Calculated properties

Calculations on La3ZrAl8 (space group R3m, no. 160) with r²SCAN yield a smallest aluminum–aluminum separation d_min of 2.75 Å, a distance between the nearest zirconium and aluminum atoms of 3.22 Å and a distance between the nearest lanthanum and aluminum atoms of 3.25 Å. With r²SCAN+rVV10, we obtain for C13H7F4N (space group P21, no. 4) a distance between the nearest carbon and hydrogen atoms of 1.08 Å, a distance between the nearest carbon and nitrogen atoms of 1.28 Å, a distance between the nearest carbon and fluorine atoms of 1.34 Å and a smallest carbon–carbon separation d_min of 1.38 Å. Calculations on C3H3KO3 (space group P21/c, no. 14) with r²SCAN+rVV10 yield a distance between the nearest hydrogen and carbon atoms of 1.09 Å, a distance between the nearest carbon and oxygen atoms of 1.22 Å and a distance between the nearest potassium and oxygen atoms of 2.64 Å. Calculations on Pb3CdCl8 (space group C222, no. 21) with r²SCAN+rVV10 yield a distance between the nearest cadmium and chlorine atoms of 2.63 Å and a distance between the nearest lead and chlorine atoms of 2.85 Å. With r²SCAN+U, we obtain for Li5Cu3Ni2O10 (space group P-1, no. 2) a distance between the nearest nickel and oxygen atoms of 1.86 Å, a distance between the nearest copper and oxygen atoms of 1.89 Å and a distance between the nearest lithium and oxygen atoms of 2.02 Å. Calculations on Sr2Pd15Au2 (space group R-3m, no. 166) with r²SCAN yield a smallest palladium–palladium separation d_min of 2.65 Å, a smallest gold–gold separation d_min of 2.75 Å and a distance between the nearest strontium and gold atoms of 3.24 Å. Calculations on ScMgNi2 (space group Fm-3m, no. 225) with r²SCAN yield a distance between the nearest magnesium and nickel atoms of 2.67 Å and a distance between the nearest scandium and nickel atoms of 2.67 Å. Calculations on FrGdPo2 (space group R-3m, no. 166) with r²SCAN+rVV10 yield a distance between the nearest gadolinium and polonium atoms of 3.21 Å and a distance between the nearest francium and polonium atoms of 3.91 Å.